DFT results

ωB97M-V/SMD//B3LYP-D4 with no outer waters run on aqueous [Hg(NO3)2(H2O)4], distorted octahedral, singlet, ligand bound by 2 O; ligand, in any protonation state: nitrate finished: Hg-O(ligand) bond order (Wiberg) = 0.10, smallest Hg–O(water) Wiberg bond index (WBI) = 0.12, largest Wiberg index between mercury and any aqua ligand = 0.14